Calculated properties

1. BaSrSmSbO6(3 1 1) slab in F-43m: DFT-r2SCAN surface energy per unit area 1.39 J m-2
2. Fe4Ni5 in I4/mmm: DFT-r2SCAN ΔHf -0.08 eV/atom
3. BaLaAlO4 in P212121: r²SCAN+rVV10 ΔHf -3.47 eV/atom
4. Sc2CuGa3 in Pmm2: r²SCAN, for the best-conducting or the mean polarisation (remark: above a zero of ε1 at 2.66 eV that is too damped to count) lowest plasmon energy (best-conducting or mean polarization) 14.41 eV
5. ordered Sr0.5Ca0.5P in P-62m: Boltzmann equation in r²SCAN fractional contribution of intermode tunnelling to κph at room temperature from the phonon Boltzmann equation in r2SCAN 4.00 %, κL anisotropy (max/min) at room temperature from the r²SCAN phonon BTE 1.08, r2SCAN BTE phonon thermal conductivity κph in the direction of poorest heat conduction at room temperature 5.10 W/(m·K), r2SCAN Boltzmann-equation mean phonon linewidth relative to frequency at room temperature 1.40 %, r2SCAN BTE lattice thermal conductivity at room temperature, averaged over x, y and z 5.24 W/(m·K)
6. ScGaO3 in C2/m, wavelength: 193, thickness: 2000, diameter: 50, bias: 3, gap: HSE06, bands: semilocal, electron mobility: 60: AMSET (on r²SCAN's bands) (remark: with an input set by hand) photodiode hole mobility μh 4.4 cm²/(V s)
7. Cs3NbO4 in Imm2: DFT-HSE06 atomic volume 27.0 A^3/atom
8. Ba2ZnAs2 in Ibam: DFT-r2SCAN calculated Kane energy at the minimum direct band gap 1.02 eV
9. Ti4TaOs(11-20) slab in P3m1: DFT-r2SCAN surface energy per unit area 2.26 J m-2
10. K2Sb4O11 in C2/m: DFT-r2SCAN κL along a at room temperature (BTE, r2SCAN) 0.76 W/(m·K), lattice thermal conductivity along the b axis at room temperature (BTE, r2SCAN) 1.09 W/(m·K), lattice thermal conductivity along the c axis at room temperature (BTE, r2SCAN) 1.01 W/(m·K), phonon mean free path at 50% cumulative lattice thermal conductivity at room temperature (BTE, r2SCAN) 1.6 nm, average LTC at room temperature excluding isotope scattering, from r2SCAN Boltzmann transport calculations 0.96 W/(m·K), τ_4ph⁻¹/τ_tot⁻¹ for heat-carrying modes (r2SCAN-BTE, T = 300 K) 18.7 %
11. ErNiRu in Imma: r²SCAN with the coupling to phonons linear specific heat coefficient at the r2SCAN level 9.87 mJ/(mol K²)
12. Ba2Sr2As2O in I4/mmm: r²SCAN+rVV10 κL along a at room temperature (BTE, r2SCAN) 1.96 W/(m·K), lattice thermal conductivity along the b axis at room temperature (BTE, r2SCAN) 1.96 W/(m·K), lattice thermal conductivity along the c axis at room temperature (BTE, r2SCAN) 1.39 W/(m·K), phonon mean free path at 50% cumulative lattice thermal conductivity at room temperature (BTE, r2SCAN) 28.5 nm, average LTC at room temperature excluding isotope scattering, from r2SCAN Boltzmann transport calculations 1.77 W/(m·K), τ_4ph⁻¹/τ_tot⁻¹ for heat-carrying modes (r2SCAN-BTE, T = 300 K) 14.1 %